Task: estimate the LDA result for Hf2ZrAl6 in P6/mmm.
Answer: density of states within about 0.2 eV of the Fermi level 0.464 states/eV per atom